r²SCAN predicts that PdBF5 in Imm2, orthorhombic has a density of 3.76 g/cm³, an energy above competing phases of 86 meV/atom and a cohesive energy of 4.34 eV/atom.
rVV10 gives brucite Mg(OH)2 in P-3m1 a net moment of 0.00 μB per atom.
PBE predicts that lutetium boride (LuB) in R-3m, rhombohedral has a net moment of 0.00 μB per atom.
r2SCAN+rVV10 predicts that lead platinum iodide (Pb2PtI6) in P2_1/c, monoclinic has a volume of 35.7 Å³ per atom.